First-principles data

RbK2TaO8 (I-4, tetragonal) was studied in LDA (remark: doubtful: it includes the strain energy of another functional's geometry), where its enthalpy of formation equals -1.7 eV/atom.
Within GGA-PBE, Mg3ZnTe4 (P6_3mc, hexagonal) is found to have an enthalpy of formation of -0.8 eV/atom.
Within PET-OMat-S+D3(BJ) (machine-learned potential), a sheet of InGaSSe (R3m, rhombohedral) (1-layer slab) is found to have an enthalpy of formation of -0.5 eV/atom.
Within LDA, NiAl5 (C2/m, monoclinic) is found to have an enthalpy of formation of -0.2 eV/atom.
Within BLYP, Ta3NbN4 (C2, monoclinic) (remark: doubtful: it includes the strain energy of another functional's geometry) is found to have an enthalpy of formation of -1.0 eV/atom.
Within vdW-DF-cx, TaW2Mo3 (Cmm2, orthorhombic) (remark: doubtful: it includes the strain energy of another functional's geometry) is found to have an enthalpy of formation of 0.0 eV/atom.
A sheet of InSbSe3 was studied in LAK (remark: doubtful: it includes the strain energy of another functional's geometry), where its enthalpy of formation equals -0.4 eV/atom.
Within GGA-PBEsol, Pb4HfZrSn2O12 (Amm2, orthorhombic) is found to have an enthalpy of formation of -2.0 eV/atom.
r-BN (R3m, rhombohedral) was studied in rev-vdW-DF2, where its enthalpy of formation equals -1.4 eV/atom. In the lab, it shows a formation enthalpy of -247.6 kJ/mol (r-BN (rhombohedral), 298 K, derived from measured w-BN to r-BN transformation enthalpy, transformation enthalpy calorimetry).
Sr2Pd4BiAsP2 (Amm2, orthorhombic) was studied in SevenNet-0 (machine-learned potential), where its enthalpy of formation equals -0.8 eV/atom.
Within r²SCAN, WTaO4 (P-42_1m, tetragonal) (remark: doubtful: it includes the strain energy of another functional's geometry) is found to have an enthalpy of formation of -2.4 eV/atom.
Within GGA-PBEsol, ScBi2FeO6 (R3, rhombohedral) (remark: not the ground state) is found to have an enthalpy of formation of -1.8 eV/atom.